Calculated properties

| Crystal | Symmetry | Method | Heat of formation [eV/atom] |
|---|---|---|---|
| HfTa2W4 | P1 | DFT (r2SCAN) | -0.07 |
| Mg2Ta2O5 | P-1 | DFT (r2SCAN) | -2.72 |
| BaCu2O3 | P43212 | r2SCAN+U | -1.52 |
| Sr4BiO7 | P21 | DFT (r2SCAN) | -2.34 |